{"compound": "rhombohedral Cd4Hg3S6Se", "space_group": "R3m", "system": "under 4 GPa pressure", "method": "DFT (r2SCAN)", "calculated bandgap energy [eV]": 0.25}
{"compound": "tetragonal CsBe4P3", "space_group": "P4/mmm", "method": "r2SCAN0", "calculated bandgap energy [eV]": 2.29}
{"compound": "Bi3SbSe6", "space_group": "Pm", "method": "r2SCAN+D3(BJ)", "calculated bandgap energy [eV]": 0.52}
{"compound": "tetragonal BaMgAl", "space_group": "I4/mmm", "system": "under uniaxial strain of +2% in the [110] direction", "method": "TM", "calculated bandgap energy [eV]": 0.00}
{"compound": "tetragonal Au5Cu3", "space_group": "P4/mmm", "method": "r2SCAN+D3(BJ)", "calculated bandgap energy [eV]": 0.00}
{"compound": "rhombohedral ordered Sn0.4Ge0.2Si0.4", "space_group": "R-3m", "method": "hybrid DFT (HSE06)", "remark": "doubtful", "calculated bandgap energy [eV]": 0.21}
{"compound": "CaPt6B2", "space_group": "P6/mmm", "method": "hybrid DFT (HSE06)", "calculated bandgap energy [eV]": 0.00}
{"compound": "orthorhombic La3Y3MgIn2Al3", "space_group": "Imm2", "method": "hybrid DFT (HSE06)", "calculated bandgap energy [eV]": 0.00}